According to HSE06 ΔSCF on r²SCAN+rVV10 geometries, a surface Mg atom (bonded to 5 O, and to N of the adsorbate; 0.1 Å above the adsorbate-free surface's top heavy atom; one of 2 alike) beside intact adsorbed N2H4 on clean MgO(100) (adsorbed at a surface density of 0.71 × 10¹⁴ per cm²) (remark: its calibration, in a metal, may not carry over) has a BE(Mg 2p3/2) relative to E_vac of the surface prior to adsorption (single-line experimental calibration) of 53.82 eV. At the r²SCAN-D4/SMD//B3LYP-D4 level, the aqueous-phase reaction between HF and SiH(OH)(SiH3)2 forming SiHF(SiH3)2 and H2O (1 M in pure H2O, no dissociation, no explicit solvent waters) (remark: checked against only a few measurements; the continuum hydrates HF too weakly) shows a Gibbs free energy change for the reaction at 25 °C of -32.1 kJ mol⁻¹. According to r²SCAN on r²SCAN+rVV10 geometries, reacted Br2 (split into 2 × Br (on Ru)) on O(2×2)/Ru(0001) surface with hcp-site O at 1/4 ML coverage (adsorbed at a surface density of 0.99 × 10¹⁴ per cm²) (remark: other products may be lower) has a work function after adsorption of 4.99 eV. According to ωB97M-V//ωB97X-D3(BJ), the gas-phase dissociation PH2(NCO)⁻ (in loosely held pieces) → PH2⁻ + NCO (remark: not checked against measurements) has a fragmentation energy at 0 K of 2.59 eV. According to r²SCAN, S on O's site next to interstitial O in alpha-quartz SiO2 [P3221] (charge -2, atom: O with 2 Si at 1.59 to 1.74 Å, part of the defect) has a QTAIM atomic charge of O in the ground state of -1.62 e and a Δq_Bader(O) relative to the pristine bulk of 0.00 e. At the GGA-PBEsol level, P21/c monoclinic ZrO2 with 6.25% Y and 6.25% Ga cation-site substitution and 3.12% compensating O-site vacancies (cell and ions relaxed to zero stress, single Zr28Y2Ga2O62 SQS cell) (remark: not checked against measurements) shows a mean high-frequency relative permittivity of 5.12. According to RPBE//rev-vdW-DF2, Ta(HCl)NCl2* dissociation into TaNCl2* + HCl* on the nitrogen-terminated (10-11) surface of ε-TaN (remark: freeing the products takes more than this barrier; no saddle was found on the path; a reactant or product has no intact minimum) has an energy of the highest point on the proposed path relative to the adsorbed reactant of 0.01 eV. At the LAK on r²SCAN geometries level, an In atom (bonded to 5 O; to 6 O without the defect; 2.31 Å from the defect) at an O vacancy (charge +2; the missing O was bonded to 2 In and 2 Ga; nearest metals Ga at 2.3 Å, In at 2.3 Å, Ga at 2.6 Å, In at 2.6 Å and In at 3.4 Å) in amorphous In-Ga-Zn oxide (In:Ga:Zn = 4:2:3) (remark: such values missed their lab check, which had only other elements; a learned potential made the glass) shows a ¹¹⁵In NMR quadrupolar coupling parameter C_Q of -99 MHz. At the r²SCAN level, an O atom (neighbours Ga at 1.87 Å (which has 4 O), Ga at 1.92 Å (5 O), Ga at 1.99 Å (6 O); 2.27 Å from the defect) at an O vacancy holding one H (charge 0; as H on metal; the missing O was bonded to 4 Ga; nearest metals Ga at 1.6 Å, Ga at 2.0 Å, Ga at 2.2 Å, Ga at 2.2 Å and Ga at 3.3 Å) in amorphous Ga2O3 (remark: a learned potential made the glass; it may ionize in a larger cell; this form is never the stable one in HSE06) shows a l = 0 component of the spin population in the atom's PAW augmentation sphere of 0.004 electrons and a p-electron spin moment of the atom within its PAW sphere of 0.042 electrons. At the GGA-PBEsol level, B_i in titanium disilicide [Cmcm, #63] (remark: not checked against measurements) shows a formation energy relative to the most stable B site in the extreme Ti-rich limit, where a native defect has zero formation energy of 2.60 eV, a formation energy relative to the most stable B site in the extreme Si-rich limit, where a native defect has zero formation energy of 1.34 eV and a relative formation energy of B (most stable site = 0) at chemical potentials midway between the two limits of 1.97 eV. At the r²SCAN level, the 15 O atoms (those within 4 Å of the defect) at an O vacancy holding two H (charge 0; as two H on metals; the missing O was bonded to 1 In, 1 Ga and 1 Zn; nearest metals Zn at 1.5 Å, Ga at 2.0 Å, In at 2.2 Å, Ga at 2.8 Å and Zn at 3.7 Å) in amorphous phase of In-Ga-Zn-O with 2:1:1 cation stoichiometry (remark: not checked against measurements; a learned potential made the glass) shows a mean O 1s ΔBE (initial state, same atoms, defective minus defect-free) of -0.07 eV. According to PBE0-D3(BJ), the gas-phase reaction ZnMe(OEt) → Zn(OEt) + Me (remark: the same calculation in ωB97M-V missed its lab check) has an enthalpy of bond dissociation at 298 K of 305.4 kJ mol⁻¹ and a reaction entropy at 298 K and 1 bar of 142 J/(mol K). According to scalar-relativistic r²SCAN, an isolated neutral Ne–Si atom pair (lowest electronic state identified) has an E(HOMO) at a distance of 2.4 Å of -4.75 eV, an E(HOMO) at a distance of 2.6 Å of -4.80 eV and an E(HOMO) at a distance of 2.8 Å of -4.84 eV. According to LAK on r²SCAN geometries, an O atom (bonded to 1 In and 3 Zn; 3.20 Å from the defect) at an O vacancy holding one H (charge -1; as H on metal; the missing O was bonded to 1 Ga and 3 Zn; nearest metals Ga at 1.6 Å, Zn at 1.6 Å, Ga at 2.0 Å, Ga at 3.2 Å and Ga at 3.3 Å) in amorphous In-Ga-Zn oxide (In:Ga:Zn = 1:3:2) (remark: such values missed their lab check; a learned potential made the glass; it may ionize in a larger cell; metals trap two of the electrons, and in HSE06 such forms are almost never as stable as charge +1) has a ¹⁷O quadrupole coupling C_Q (eQV_zz/h) of -1.67 MHz. According to PBEsol ΔSCF on r²SCAN+rVV10 geometries, a surface Rh atom (bonded to H and 9 Rh, and to P of the adsorbate; 0.1 Å above the adsorbate-free surface's top heavy atom; one of 2 alike) beside reacted PH3 (split into HP (on Rh) and 2 × H (on Rh)) on clean Rh(111) surface (adsorbed at a surface density of 1.01 × 10¹⁴ per cm²) (remark: its lab check passed, but had no case like this; other products may be lower) has an EB(Rh 3d5/2) (EF = 0, calibrated to one experimental line) of 307.11 eV and a Rh 3d5/2 BE shift from the substrate signal of -0.11 eV. At the r²SCAN+rVV10 level, a shorted Hf0.5Zr0.5O2-based FeCAP (Pca21 phase, (001) orientation) with CoSi2(001) electrodes terminated by silicon (8 cation planes thick, ordered alloy, fluorite-type CoSi2 strained to fit the film, abrupt single-domain model, polarization counted from cubic fluorite, with 1 O removed for each outermost cation at its top interface, polarized away from the top interface, planes counted from the interface that the polarization points away from) (remark: not checked against measurements; the electrode is strained by up to 5.1%) shows a DOS(EF) of cation plane 7 of 0.0040 per eV per cation and a DOS(EF) of cation plane 8 of 0.14 per eV per cation. According to optB88-vdW//rev-vdW-DF2, I loss from adsorbed SiIN(C(CH3)(NCH(CH3)2))(CH(CH3)2) to give SiN(C(CH3)(NCH(CH3)2))(CH(CH3)2)* and I* on the Si termination of NiSi2(111) (remark: the same calculation in rev-vdW-DF2 missed its lab check) has an activation barrier relative to the adsorbed reactant of 0.32 eV. At the r²SCAN level, fluorine substituting for oxygen in amorphous indium zinc oxide with In:Zn = 1:2 (remark: a learned potential made the glass; not checked against measurements) shows a SD over sites of the energy of incorporation from ½F2 into an existing oxygen vacancy (charge +2 before, +1 after, Fermi level at the conduction band edge) of 0.61 eV. At the HSE06 on r²SCAN geometries level, InGaZnO4 (R3m) containing 3.1×10²¹ cm⁻³ of Sn_In defects (25% of In sites) (crystalline, separate Ga and Zn layers, periodic dopants (q = 0), undoped r2SCAN cell, w/o SOC) (remark: not checked against measurements) shows an rms electron–impurity matrix element times supercell volume at momentum transfer 1.12 Å⁻¹, 2.69 eV from the band edge of 38 eV Å³. According to PBE0-D3(BJ), gaseous La(OiPr)3 has a μ of 3.05 D, an ε_HOMO of -6.96 eV, a calculated E_LUMO − E_HOMO of 5.81 eV, a zero-point vibrational energy (ZPVE) of 764.3 kJ mol⁻¹, a standard molar entropy at 298 K of 627 J/(mol K) and a harmonic wavenumber of the strongest infrared band of 1018 cm-1. At the r²SCAN level, B3-type Ga0.75Sc0.25N with Gd at 16.7% cation-site occupancy (cell and ions relaxed to zero stress, single Ga28Sc12Gd8N48 SQS cell) (remark: not checked against measurements) shows a unit-cell parameter a of 4.728 Å. According to HSE06+D3(BJ)//r²SCAN+rVV10, a single Ti adatom on clean α-Al2O3(0001) (without surface reaction) (remark: the same calculation in r2SCAN+rVV10 missed its lab check) has an adatom binding energy Eb, free-atom reference (positive = bound) of 3.37 eV. At the HSE level, Mg on Ti's site in rutile TiO2 [P42/mnm] (charge -1, spin 1/2, about Cs symmetry, nucleus: Ti with 6 O at 1.84 to 2.08 Å, 2.08 Å from the atom with the most spin) (remark: this charge is never the stable one) shows an isotropic part of the ⁴⁷Ti hyperfine tensor of 3.50 MHz, an anisotropic HFCC b(⁴⁷Ti) in A∥ = A_iso + 2b of -0.18 MHz, a ⁴⁷Ti quadrupolar coupling constant of -20.6 MHz, a ηQ of 0.04, an atomic spin population (Voronoi partitioning) of -0.019 electrons and a local s-channel spin population (PAW-sphere projection) of -0.001 electrons. At the HSE06 on r²SCAN geometries level, an In atom (neighbours O at 2.08, 2.08, 2.09, 2.20 and 2.21 Å; nearest metal Zn at 3.02 Å; 4.16 Å from the defect) at an O vacancy (charge +1; the missing O was bonded to 2 Ga and 1 Zn; nearest metals Ga at 1.8 Å, Ga at 1.9 Å, Zn at 2.1 Å, Ga at 3.2 Å and In at 3.5 Å) in amorphous In-Ga-Zn oxide (In:Ga:Zn = 10:1:1) (remark: a learned potential made the glass; it may ionize in a larger cell; this form is never the stable one in HSE06) shows a l = 0 component of the spin population in the atom's PAW augmentation sphere of 0.006 electrons, a p-electron spin moment of the atom within its PAW sphere of 0.004 electrons and a d-orbital spin population in the atom's PAW sphere of 0.001 electrons. At the RPBE//rev-vdW-DF2 level, dissociation of adsorbed Al(Me-amd)(C2H5)2 into adsorbed Al(C2H5)2 and adsorbed Me-amd on the Al/Co-terminated (110) surface of CoAl (Me-amd: N,N'-dimethylacetamidinate) (remark: the reactant is unbound in this method, so this means little; the top lies below the separated reactants or products) shows an activation barrier relative to the adsorbed reactant of -0.06 eV. At the HSE level, wurtzite GaN co-doped with Sr (12.5% of cation sites) and Ti (12.5% of cation sites) (cell and ions relaxed to zero stress, single Ga36Sr6Ti6N48 SQS cell) (remark: not checked against measurements) shows a unit-cell parameter a of 3.302 Å and a c-axis length of 5.278 Å. According to HSE, a Si dangling bond (backed by three N) with added Cl near the interface of SiO2 on Si3N4 (in the amorphous Si3N4, 6.8 Å away from interface 1) (remark: one site in one model) has a spin-only total magnetic moment of the supercell, charge state 0 of 0.00 Bohr magnetons, a d_min of the Cl atom (bond to Si, q = 0) of 2.083 Å and an IAO charge on the chlorine atom (q = 0) of -0.26 e. According to PBE0-D3(BJ)//ωB97X-D3(BJ), the gas-phase bond fission of CClBrI yielding CClBr + I (remark: not checked against measurements) has a BDE(0 K) of 1.91 eV. According to r²SCAN, an In atom (bonded to 5 O; 2.84 Å from the defect) at interstitial H (charge -1; as H on metal; nearest metals Zn at 1.6 Å, In at 2.1 Å, Ga at 2.7 Å, In at 2.8 Å and In at 3.3 Å) in amorphous phase of In-Ga-Zn-O with 2:2:1 cation stoichiometry (remark: such values missed their lab check, which had only other elements; a learned potential made the glass; usually not the lowest form at this charge; includes a lasting rearrangement of the glass) has a ¹¹⁵In NMR quadrupolar coupling parameter C_Q of -227 MHz and an asymmetry parameter η of the electric field gradient tensor of 0.68. According to PBEsol on rescaled r²SCAN geometries, the O–O complex, with each O sitting off-centre in its own Ni vacancy, in nickel monoaluminide [Pm-3m, #221] (structure type: CsCl, supercell size: 108 sites) (remark: not checked against measurements; may include binding to the vacancy beside O; the two sharing one site, which wasn't tried, may be lower; the interaction reaches far, so further shells and periodic images may matter; only an order of magnitude, with no vibrational entropy) has a base-10 logarithm of the mass-action constant for pair formation at 100 °C (dilute solution, concentrations per host atom) of 15.7 and a base-10 logarithm of the mass-action constant for pair formation at 400 °C (dilute solution, concentrations per host atom) of 8.5. According to detailed balance with unit sticking on optB88-vdW//rev-vdW-DF2, Mo(111) with adsorbed SiH2Br2 (remark: the same calculation in rev-vdW-DF2 missed its lab check on binding energies; some starts fell apart, so it may be short-lived) has a base-10 logarithm of the desorption rate constant in s⁻¹ at 200 °C of 6.6, a base-10 logarithm of the desorption rate constant in s⁻¹ at 300 °C of 8.2 and a base-10 logarithm of the desorption rate constant in s⁻¹ at 400 °C of 9.3. At the r²SCAN with HSE06 band edges level, Ru_i in calcium fluoride [Fm-3m, #225] (remark: a lower state may be missing; less sure for a partly filled d or f shell; an unsure finite-size correction; the host's gap may be too narrow) shows a (3+/2+) triple donor level above the valence band of 3.04 eV, a (3+/2+) triple donor level below the conduction band of 6.40 eV, a (2+/+) double donor level above the valence band of 4.04 eV and a (2+/+) double donor level below the conduction band of 5.41 eV.